Calculated properties

formula & symmetry & functional & magnetic moment [μB per atom] \\
\hline
LaNb₇O₁₉ & No. 150 & r2SCANh & 0.00 \\
Ga₂Sn₂Ge & No. 82 & r2SCAN+rVV10 & 0.00 \\
AgGa₃Sb₂Te₂ & No. 115 & r2SCAN+rVV10 & 0.00 \\
NaLiV₂Mo₂O₁₂ & No. 1 & r2SCAN+rVV10 & 0.00 \\